{"compound": "C54 Si2Ti", "space_group": "Fddd", "system": "niobium at the titanium position, 1 in 12", "method": "PBE", "remark": "doubtful: it includes the strain energy of another functional's geometry", "substitutional energy [eV]": -0.02}
{"compound": "ordered Sc0.75In0.25N", "space_group": "I4/mmm", "system": "mercury at the indium position, 1 in 4", "method": "PET-OMat-S (machine-learned potential)", "substitutional energy [eV]": 2.97}
{"compound": "Zr2CN", "space_group": "R-3m", "system": "Nb substituting for Zr, 1 in 14", "method": "SevenNet-0 (machine-learned potential)", "substitutional energy [eV]": 1.00}
{"compound": "CW2", "space_group": "P-31m", "system": "fluorine at the carbon position (site 1 of 2), 1 in 9", "method": "PBE", "substitutional energy [eV]": 3.12}
{"compound": "ordered SnS1.5Se0.5", "space_group": "Imm2", "system": "bromine at the selenium position, 1 in 4", "method": "r2SCAN", "substitutional energy [eV]": -0.18}
{"compound": "As3Cd4Rb", "space_group": "R-3m", "system": "phosphorus at the arsenic position (8-fold site), 1 in 12", "method": "r2SCAN", "remark": "doubtful: it includes the strain energy of another functional's geometry", "substitutional energy [eV]": 0.23}
{"compound": "LaBiFe2O6", "space_group": "R3", "system": "Cd substituting for Fe (site 1 of 2), 1 in 6", "method": "RPBE", "remark": "doubtful: it includes the strain energy of another functional's geometry", "substitutional energy [eV]": 1.59}
{"compound": "HfMg4N4", "space_group": "P-43m", "system": "oxygen at the nitrogen position, 1 in 16", "method": "PBEsol", "substitutional energy [eV]": -1.80}
{"compound": "γ-Ge3N4", "space_group": "Fd-3m", "system": "S substituting for N, 1 in 16", "method": "TPSS", "remark": "doubtful: it includes the strain energy of another functional's geometry", "substitutional energy [eV]": 2.12}
{"compound": "MoSSe", "space_group": "P-6m2", "system": "arsenic at the selenium position (site 1 of 2), 1 in 12", "method": "MACE-MPA-0+D3(BJ) (machine-learned potential)", "substitutional energy [eV]": 1.27}
{"compound": "ordered Hf0.5Zr0.5SSe", "space_group": "P-3m1", "system": "chlorine at the selenium position, 1 in 8", "method": "r²SCAN+rVV10", "remark": "doubtful: it includes the strain energy of another functional's geometry", "substitutional energy [eV]": -0.43}
{"compound": "AsIn2N", "space_group": "R3m", "system": "mercury at the indium position (3-fold site), 1 in 14", "method": "MACE-MPA-0 (machine-learned potential)", "substitutional energy [eV]": 1.31}